Relaxed structures from a DFT study of O on As's site at the As core of the perfect 60° dislocation in GaAs (F-43m)

They can include metastable forms and reference structures, such as a clean host or a free molecule. Learned potentials proposed many of the starting structures, and made any amorphous part.

The defect in the dipole's cell (As287Ga288O, charge +1), relaxed in r2SCAN:
576
Lattice="18.9511 -19.7375 -0.8986 22.6495 19.7375 0.508 0 0 16.0337" pbc="T T T"
As 24.832 -0.442 -0.229
As 23.023 -3.724 0.011
Ga 18.346 -2.888 -0.001
Ga 25.327 -2.881 0.014
Ga 23.185 -6.189 0.14
As 16.107 -3.755 0.082
As 20.576 -16.866 0.209
Ga 22.931 -16.037 0.201
As 23.174 -13.575 0.234
Ga 25.544 -12.78 0.25
As 25.603 -10.296 0.229
Ga 20.924 -9.46 0.222
As 20.876 -7 0.162
As 27.958 -6.943 0.207
Ga 16.271 -6.195 0.222
As 30.334 -3.449 0.189
Ga 16.107 -16.03 0.269
As 16.266 -13.576 0.327
Ga 18.569 -12.741 0.265
As 18.619 -10.286 0.266
Ga 27.948 -9.464 0.272
Ga 30.297 -6.006 0.274
Ga 14.065 -9.464 0.388
As 14.008 -7.04 0.395
Ga 11.64 -2.975 0.41
As 11.12 -0.591 0.421
As 11.781 -10.269 0.513
Ga 32.869 -2.742 0.495
Ga 9.471 -6.341 0.616
As 7.163 -7.034 0.724
As 9.471 -3.95 0.736
As 40.391 -0.436 0.664
As 33.491 -0.319 0.741
Ga 35.899 0.45 0.695
As 36.447 2.874 0.839
Ga 5.138 -2.874 0.874
Ga 1.153 0.433 1.047
Ga 32.136 3.977 1.011
Ga 34.441 7.06 0.962
As 5.618 -0.446 1.071
Ga 7.926 0.565 1.064
O 7.927 2.545 1.103
As 29.902 3.115 1.145
As 32.131 6.367 1.062
Ga 27.57 7.084 1.241
Ga 29.818 10.294 1.164
Ga 12.081 3.708 1.322
As 11.392 6.064 1.262
Ga 13.748 6.974 1.336
As 13.683 9.469 1.279
As 27.528 9.504 1.258
Ga 25.326 13.586 1.339
Ga 25.457 3.743 1.413
As 18.433 6.154 1.411
As 25.324 6.189 1.354
Ga 20.736 6.986 1.405
As 20.681 9.446 1.378
Ga 16.031 10.286 1.351
Ga 22.983 10.282 1.351
As 23.025 12.737 1.38
As 16.067 12.767 1.355
Ga 18.427 13.562 1.397
As 25.476 16.036 1.419
As 16.306 2.836 1.474
As 23.225 2.856 1.506
Ga 18.604 3.689 1.496
As 18.608 16.025 1.458
Ga 20.979 16.863 1.465
As 14.485 -0.549 1.551
Ga 16.715 0.383 1.673
Ga 23.633 0.415 1.732
As 21.378 -0.449 1.751
As 28.279 -0.365 1.77
As 19.528 -3.723 2.025
Ga 21.805 -2.893 1.986
As 26.608 -3.672 2.063
Ga 14.944 -2.942 2.073
Ga 28.949 -2.78 2.121
Ga 30.267 0.907 2.064
Ga 19.501 -16.021 2.231
Ga 22.026 -12.744 2.236
As 22.089 -10.28 2.228
Ga 24.422 -9.476 2.225
As 17.422 -7.013 2.228
As 24.392 -6.998 2.162
Ga 19.702 -6.179 2.16
Ga 26.717 -6.154 2.186
As 17.172 -16.881 2.264
As 19.696 -13.566 2.263
Ga 15.175 -12.719 2.347
As 29.116 -10.354 2.291
Ga 17.481 -9.459 2.276
As 31.473 -6.903 2.309
As 15.195 -10.284 2.376
Ga 12.865 -6.233 2.413
As 12.74 -3.814 2.399
Ga 10.636 -9.494 2.539
Ga 33.851 -6.128 2.457
As 34.005 -3.641 2.506
As 10.608 -7.09 2.596
Ga 36.439 -2.862 2.571
Ga 8.454 -2.994 2.74
As 36.949 -0.429 2.69
Ga 39.327 0.422 2.682
Ga 6.08 -6.187 2.751
As 6.166 -3.751 2.847
Ga 32.565 0.735 2.789
Ga 7.53 3.426 2.871
Ga 35.455 3.8 2.864
As 35.534 6.224 2.945
As 9.038 -0.587 3.015
As 33.167 3.091 2.984
As 2.209 -0.43 3.051
Ga 4.566 0.398 3.081
As 5.095 2.82 3.088
As 7.774 5.974 3.078
Ga 30.999 7.128 3.089
As 30.967 9.531 3.146
Ga 28.764 3.911 3.167
As 28.723 6.319 3.228
Ga 10.134 6.849 3.253
As 24.123 9.461 3.348
Ga 12.487 10.303 3.266
Ga 26.403 10.317 3.278
As 26.432 12.754 3.325
Ga 13.199 0.202 3.441
As 12.822 2.711 3.406
As 26.605 2.911 3.424
As 14.93 6.137 3.373
As 21.9 6.16 3.416
Ga 17.253 6.982 3.407
Ga 24.177 7.011 3.363
As 17.198 9.453 3.366
Ga 19.526 10.27 3.383
As 19.572 12.733 3.399
Ga 21.899 13.563 3.395
Ga 24.405 16.875 3.442
As 19.794 2.854 3.53
Ga 15.128 3.66 3.476
Ga 22.064 3.704 3.497
As 22.076 16.019 3.461
As 17.921 -0.45 3.726
Ga 20.182 0.405 3.718
Ga 27.05 0.493 3.722
As 24.832 -0.442 3.78
As 23.024 -3.724 4.022
Ga 18.347 -2.888 4.008
Ga 25.327 -2.882 4.023
As 16.108 -3.754 4.097
As 20.62 -16.867 4.218
Ga 22.996 -16.034 4.227
As 23.185 -13.576 4.233
Ga 25.569 -12.854 4.214
As 25.618 -10.34 4.215
Ga 20.926 -9.461 4.23
As 20.877 -7.001 4.172
As 27.958 -6.945 4.213
Ga 16.27 -6.194 4.233
Ga 23.186 -6.189 4.15
As 30.334 -3.448 4.197
Ga 16.106 -16.028 4.283
As 16.267 -13.574 4.338
Ga 18.572 -12.739 4.277
As 18.62 -10.285 4.277
Ga 27.951 -9.467 4.275
Ga 30.297 -6.006 4.281
Ga 14.065 -9.463 4.394
As 14.007 -7.038 4.396
Ga 11.63 -2.951 4.417
As 11.126 -0.556 4.375
As 11.781 -10.267 4.519
Ga 32.869 -2.741 4.504
Ga 9.464 -6.303 4.613
As 7.164 -7.027 4.731
As 9.446 -3.905 4.72
As 40.399 -0.436 4.677
Ga 35.897 0.451 4.706
As 33.489 -0.317 4.75
Ga 5.161 -2.858 4.879
As 36.446 2.876 4.851
As 8.803 2.731 4.996
Ga 32.136 3.978 5.019
Ga 34.441 7.062 4.97
As 5.693 -0.443 5.07
Ga 8.123 0.325 5.064
Ga 1.163 0.437 5.067
As 32.131 6.368 5.07
As 29.902 3.116 5.154
Ga 27.57 7.085 5.25
Ga 29.82 10.3 5.171
Ga 11.346 3.464 5.273
As 11.33 5.999 5.267
Ga 13.674 6.925 5.342
As 13.665 9.441 5.288
As 27.53 9.507 5.266
Ga 25.332 13.589 5.348
Ga 25.457 3.743 5.423
As 18.432 6.155 5.426
As 25.325 6.19 5.363
Ga 20.735 6.987 5.417
As 20.681 9.447 5.387
Ga 16.012 10.272 5.36
Ga 22.984 10.284 5.361
As 23.029 12.739 5.388
As 16.063 12.758 5.365
Ga 18.423 13.557 5.407
As 25.495 16.04 5.425
As 16.314 2.835 5.516
As 23.225 2.855 5.518
Ga 18.607 3.691 5.52
As 18.609 16.022 5.469
Ga 20.981 16.862 5.478
As 14.466 -0.539 5.569
Ga 16.703 0.379 5.684
Ga 23.633 0.414 5.743
As 21.378 -0.452 5.763
As 28.278 -0.365 5.778
As 19.527 -3.723 6.036
Ga 21.806 -2.897 5.997
As 26.608 -3.674 6.071
Ga 14.935 -2.932 6.082
Ga 28.949 -2.781 6.129
Ga 30.265 0.908 6.072
Ga 19.524 -16.024 6.234
Ga 22.041 -12.745 6.246
As 22.095 -10.282 6.234
Ga 24.434 -9.498 6.219
As 17.421 -7.012 6.238
As 24.399 -7.014 6.162
Ga 19.702 -6.179 6.169
Ga 26.719 -6.157 6.193
As 17.187 -16.88 6.27
As 19.708 -13.567 6.269
As 29.122 -10.331 6.302
Ga 17.481 -9.457 6.286
As 31.476 -6.896 6.317
Ga 15.175 -12.716 6.355
As 15.194 -10.281 6.384
Ga 12.862 -6.236 6.414
As 12.735 -3.819 6.395
Ga 10.632 -9.485 6.539
Ga 33.852 -6.125 6.464
As 34.007 -3.639 6.515
As 10.6 -7.08 6.591
Ga 36.441 -2.861 6.58
As 36.952 -0.428 6.698
Ga 39.332 0.424 6.691
Ga 6.071 -6.2 6.762
Ga 8.446 -3.073 6.798
Ga 32.563 0.737 6.799
As 6.149 -3.769 6.861
Ga 35.452 3.805 6.873
As 33.165 3.093 6.993
As 35.533 6.229 6.954
As 9.035 -0.709 7.102
As 2.257 -0.419 7.053
Ga 4.637 0.424 7.078
As 5.203 2.849 7.104
Ga 7.652 3.61 7.078
Ga 30.999 7.129 7.097
Ga 28.764 3.911 7.175
As 7.767 6.092 7.156
As 28.723 6.319 7.236
Ga 10.142 6.882 7.249
As 30.965 9.532 7.153
As 12.664 2.704 7.316
Ga 12.49 10.313 7.271
Ga 26.399 10.31 7.287
As 26.425 12.745 7.336
Ga 13.146 0.235 7.441
As 26.606 2.91 7.431
Ga 14.993 3.638 7.443
As 14.89 6.121 7.37
As 21.899 6.158 7.425
Ga 17.222 6.966 7.411
Ga 24.175 7.008 7.372
As 17.186 9.442 7.373
As 24.12 9.457 7.357
Ga 19.517 10.264 7.39
As 19.571 12.729 7.407
Ga 21.9 13.564 7.402
Ga 24.424 16.885 7.446
As 19.792 2.852 7.546
Ga 22.063 3.702 7.509
As 22.089 16.022 7.468
As 17.912 -0.449 7.738
Ga 20.175 0.402 7.726
Ga 27.05 0.491 7.731
As 24.833 -0.446 7.789
As 23.027 -3.735 8.029
Ga 18.34 -2.886 8.017
Ga 25.328 -2.886 8.032
As 16.099 -3.75 8.105
As 20.642 -16.865 8.224
Ga 23.028 -16.036 8.218
As 25.614 -10.302 8.247
Ga 20.931 -9.463 8.238
As 20.879 -7.003 8.18
As 27.96 -6.937 8.224
Ga 16.264 -6.191 8.241
Ga 23.193 -6.206 8.158
As 30.335 -3.446 8.206
Ga 16.109 -16.027 8.284
As 16.271 -13.572 8.343
As 23.189 -13.572 8.25
Ga 25.553 -12.791 8.265
Ga 18.578 -12.74 8.281
As 18.624 -10.286 8.283
Ga 27.956 -9.455 8.289
Ga 30.299 -6.002 8.29
Ga 14.061 -9.46 8.401
As 14.002 -7.036 8.403
Ga 11.637 -3.004 8.433
As 11.128 -0.629 8.398
As 11.774 -10.257 8.525
Ga 32.869 -2.74 8.512
Ga 9.47 -6.351 8.637
As 7.16 -7.039 8.742
As 40.413 -0.436 8.68
Ga 35.896 0.453 8.711
As 9.462 -3.968 8.759
As 33.489 -0.316 8.757
Ga 5.159 -2.858 8.893
As 36.449 2.877 8.855
Ga 32.135 3.98 9.027
Ga 34.437 7.07 8.977
As 5.697 -0.441 9.09
Ga 8.119 0.34 9.086
Ga 1.185 0.438 9.062
As 32.13 6.37 9.078
As 8.81 2.746 9.152
As 29.901 3.116 9.162
Ga 29.815 10.291 9.181
Ga 11.347 3.439 9.287
As 11.32 5.991 9.27
Ga 13.656 6.921 9.348
Ga 27.57 7.08 9.258
As 13.662 9.439 9.295
As 27.526 9.5 9.275
Ga 25.46 3.741 9.43
As 18.417 6.149 9.428
As 25.325 6.186 9.371
Ga 20.724 6.981 9.422
As 20.675 9.442 9.394
Ga 16.007 10.269 9.368
Ga 22.979 10.281 9.368
As 23.026 12.737 9.397
As 16.063 12.757 9.372
Ga 18.423 13.557 9.414
Ga 25.329 13.588 9.356
As 25.494 16.04 9.436
As 16.255 2.832 9.488
As 23.23 2.852 9.524
Ga 18.564 3.684 9.514
As 18.613 16.022 9.475
Ga 20.987 16.864 9.482
As 14.443 -0.537 9.569
Ga 16.678 0.383 9.69
Ga 23.632 0.411 9.75
As 21.377 -0.454 9.769
As 28.279 -0.366 9.787
As 19.526 -3.725 10.041
Ga 21.805 -2.899 10
As 26.608 -3.675 10.081
Ga 14.928 -2.926 10.091
Ga 28.949 -2.781 10.138
Ga 30.266 0.908 10.079
Ga 19.52 -16.024 10.229
As 22.095 -10.282 10.247
As 17.42 -7.012 10.243
As 24.399 -7.015 10.185
Ga 19.701 -6.18 10.175
Ga 26.719 -6.158 10.207
As 17.185 -16.88 10.272
As 19.707 -13.568 10.278
Ga 22.04 -12.744 10.256
As 29.122 -10.332 10.314
Ga 17.48 -9.458 10.291
Ga 24.434 -9.499 10.255
As 31.476 -6.897 10.326
Ga 15.175 -12.716 10.36
As 15.192 -10.281 10.389
Ga 12.864 -6.248 10.431
As 12.739 -3.835 10.42
Ga 33.852 -6.125 10.471
As 34.007 -3.639 10.522
Ga 10.633 -9.493 10.561
As 10.602 -7.091 10.624
Ga 36.441 -2.861 10.584
As 36.952 -0.428 10.701
Ga 39.331 0.424 10.688
Ga 6.071 -6.201 10.77
Ga 8.454 -3.082 10.812
Ga 32.563 0.737 10.806
As 6.153 -3.77 10.871
Ga 35.452 3.805 10.876
As 33.166 3.093 10.999
As 35.533 6.229 10.957
As 9.045 -0.713 11.111
As 2.254 -0.42 11.061
Ga 4.633 0.425 11.094
As 5.197 2.851 11.126
Ga 30.998 7.127 11.107
Ga 7.644 3.61 11.206
Ga 28.765 3.91 11.185
As 7.765 6.092 11.188
As 28.723 6.317 11.246
Ga 10.14 6.881 11.248
As 30.965 9.529 11.164
As 12.658 2.703 11.343
Ga 12.49 10.312 11.276
Ga 26.398 10.309 11.294
As 26.425 12.744 11.343
As 26.607 2.91 11.441
Ga 14.988 3.637 11.447
As 14.889 6.12 11.374
As 21.897 6.156 11.428
Ga 17.22 6.965 11.418
Ga 24.173 7.007 11.377
As 17.185 9.441 11.38
As 24.119 9.456 11.364
Ga 19.515 10.263 11.398
As 19.57 12.728 11.415
Ga 21.899 13.563 11.411
Ga 13.14 0.234 11.455
As 19.787 2.85 11.533
Ga 22.059 3.7 11.508
As 22.086 16.021 11.476
Ga 24.42 16.885 11.455
As 17.907 -0.451 11.737
Ga 20.171 0.4 11.73
Ga 27.051 0.492 11.739
As 24.834 -0.444 11.797
As 23.023 -3.725 12.036
Ga 18.342 -2.887 12.022
Ga 25.327 -2.883 12.04
As 16.102 -3.752 12.109
As 20.612 -16.867 12.229
Ga 22.983 -16.033 12.207
Ga 20.925 -9.462 12.247
As 20.876 -7.001 12.187
As 27.958 -6.947 12.236
Ga 16.267 -6.193 12.248
Ga 23.185 -6.19 12.165
As 30.334 -3.449 12.215
Ga 16.105 -16.028 12.287
As 16.266 -13.573 12.349
As 23.182 -13.577 12.267
Ga 25.567 -12.857 12.319
Ga 18.571 -12.74 12.287
As 18.619 -10.286 12.29
As 25.617 -10.344 12.28
Ga 27.951 -9.471 12.304
Ga 30.297 -6.008 12.299
Ga 14.065 -9.466 12.412
As 14.007 -7.043 12.417
Ga 11.634 -3.001 12.448
As 11.127 -0.626 12.426
As 11.781 -10.272 12.537
Ga 32.868 -2.742 12.519
Ga 9.463 -6.326 12.661
As 40.398 -0.437 12.684
Ga 35.897 0.452 12.717
As 7.16 -7.036 12.751
As 9.448 -3.935 12.801
As 33.489 -0.317 12.765
Ga 5.155 -2.857 12.899
As 36.446 2.877 12.86
Ga 32.137 3.978 13.036
Ga 34.441 7.059 12.986
As 5.689 -0.443 13.105
Ga 8.123 0.322 13.094
Ga 1.161 0.436 13.06
As 32.131 6.367 13.087
As 29.903 3.116 13.172
Ga 29.817 10.292 13.19
As 8.785 2.728 13.299
Ga 11.33 3.461 13.302
As 11.328 5.995 13.274
Ga 27.569 7.082 13.266
As 13.664 9.438 13.302
As 27.527 9.502 13.283
Ga 25.457 3.742 13.437
As 18.428 6.151 13.431
As 25.324 6.187 13.378
Ga 13.671 6.923 13.355
Ga 20.732 6.984 13.428
As 20.679 9.444 13.401
Ga 16.011 10.27 13.376
Ga 22.982 10.282 13.376
As 23.027 12.738 13.405
As 16.062 12.757 13.38
Ga 18.422 13.556 13.422
Ga 25.329 13.587 13.364
As 25.491 16.038 13.444
As 16.298 2.828 13.468
As 23.225 2.854 13.528
Ga 18.595 3.686 13.512
As 18.608 16.021 13.482
Ga 20.98 16.862 13.487
As 14.449 -0.539 13.578
Ga 16.689 0.375 13.699
As 21.377 -0.451 13.773
As 28.279 -0.365 13.795
Ga 23.632 0.414 13.756
As 19.526 -3.723 14.048
Ga 21.804 -2.895 14.01
As 26.608 -3.672 14.089
Ga 14.938 -2.929 14.096
Ga 28.949 -2.78 14.147
Ga 30.267 0.907 14.088
Ga 19.5 -16.022 14.236
Ga 24.421 -9.476 14.248
As 24.392 -6.999 14.185
Ga 19.701 -6.179 14.183
Ga 26.717 -6.154 14.212
As 17.172 -16.881 14.279
As 19.695 -13.566 14.285
Ga 22.026 -12.744 14.267
As 29.116 -10.359 14.329
As 22.088 -10.28 14.253
Ga 17.48 -9.459 14.3
As 17.421 -7.014 14.251
As 31.472 -6.904 14.335
Ga 15.175 -12.719 14.371
As 15.194 -10.284 14.402
Ga 12.868 -6.246 14.441
As 12.747 -3.83 14.427
Ga 33.85 -6.128 14.478
As 34.004 -3.641 14.53
Ga 10.637 -9.502 14.564
As 10.611 -7.1 14.623
Ga 36.438 -2.862 14.592
As 36.949 -0.429 14.71
Ga 39.327 0.423 14.698
Ga 6.075 -6.197 14.779
Ga 32.564 0.735 14.816
As 6.147 -3.762 14.882
Ga 8.43 -3.009 14.854
Ga 35.455 3.8 14.888
As 33.167 3.091 15.009
As 35.534 6.224 14.969
As 2.208 -0.431 15.064
Ga 4.563 0.4 15.089
As 5.08 2.821 15.132
Ga 30.998 7.126 15.115
As 9.003 -0.597 15.2
Ga 28.764 3.91 15.193
Ga 10.133 6.841 15.249
As 30.966 9.528 15.172
As 12.77 2.698 15.291
As 7.769 5.965 15.267
As 28.722 6.318 15.253
Ga 12.486 10.301 15.282
Ga 26.4 10.313 15.303
As 26.605 2.911 15.448
Ga 7.506 3.422 15.392
Ga 15.098 3.649 15.437
As 14.921 6.13 15.378
As 21.899 6.159 15.438
Ga 17.247 6.975 15.423
Ga 24.176 7.01 15.386
As 17.195 9.448 15.388
As 24.121 9.459 15.373
Ga 19.523 10.267 15.406
As 19.57 12.731 15.423
As 26.427 12.749 15.353
Ga 21.898 13.562 15.418
Ga 13.174 0.205 15.494
As 19.792 2.853 15.546
Ga 22.063 3.703 15.518
As 22.075 16.018 15.483
Ga 24.405 16.874 15.46
As 17.92 -0.451 15.745
Ga 20.18 0.404 15.737
Ga 27.05 0.493 15.747
